DFT results

diffusion of the interstitial N along the coincidence interface of NiAl(110) with two sheets of graphene (matched at 9:20 surface cells, rotated by 30°, graphene strained by 0.8% and -1.2%) was studied in RPBE+D4 (remark: the same calculation in r2SCAN missed its lab check; an idealized interface), where its segregation energy relative to the same defect in bulk NiAl (negative = favourable) equals -1.62 eV.
diffusion of the pair of substitutional Ge and a vacancy on Ni sites along the Σ5 (310)[001] symmetric tilt grain boundary in CsCl-type NiAl was studied in RPBE (remark: not checked against measurements), where its segregation energy relative to the same defect in bulk NiAl (negative = favourable) equals -1.73 eV.
Within PBEsol, diffusion of the Ni vacancy along the coincidence interface of NiAl(110) with O-terminated α-quartz SiO2(0001) (15:8 coincidence cell, rotation angle 30°, SiO2 strained by 2.9% and 0.8%) (remark: the same calculation in r2SCAN missed its lab check; an idealized interface) is found to have a segregation energy relative to the same defect in bulk NiAl (negative = favourable) of -1.01 eV.
diffusion of the interstitial C along the coincidence interface of NiAl(110) with Ru(0001) (8:15 coincidence cell, rotation angle 30°, Ru strained by -0.2% and -2.2%) was studied in RPBE (remark: the same calculation in r2SCAN missed its lab check; an idealized interface), where its segregation energy relative to the same defect in bulk NiAl (negative = favourable) equals -2.21 eV.